crystal	space group	theory	result
monoclinic Rb2TbErTe4 (rubidium terbium erbium telluride)	No. 10	r²SCAN+rVV10	hole effective mass along the a axis 0.37 m0; m*h,b 0.37 m0; effective hole mass along the ab-plane normal 2.5 m0
triclinic C8H16CuN6O7	No. 2	r²SCAN+rVV10	atomic volume 9 Å³/atom
tetragonal intermetallic MgRh3In2	No. 123	r²SCAN	atomic volume 16 Å³/atom
Fe3Cr2Ti(PO4)6	P1	r²SCAN+U	magnetization 0.054 T
hexagonal KAs4O6(N3)	No. 191	r²SCAN	average K Bader charge 0.91 e; average As Bader charge 1.77 e; average O Bader charge -1.20 e; average N Bader charge -0.27 e
La6As3TeS2	C2/m	r²SCAN+rVV10	σ_abs/V for a small spherical nanoparticle in water at λ = 400–700 nm 9.1 μm²/μm³; σ_abs/V for a small spherical nanoparticle in water at λ = 700–1350 nm 22 μm²/μm³
Mg2PtAu	P4/mmm	r²SCAN	L* 90; a* 0.00; CIE b* 1; chroma C* 1
Zr3ZnC	Cmcm	r²SCAN	EFG tensor eigenvalue Vzz for Zn 5.27 ×10²¹ V/m²; quadrupole asymmetry parameter for zinc 0.75; unsigned quadrupole coupling constant (QCC) of Zn 15.5 MHz; highest pure quadrupole resonance frequency of zinc 4.28 MHz; EFG tensor eigenvalue Vzz for C 0.24 ×10²¹ V/m²; quadrupole asymmetry parameter for carbon 0.60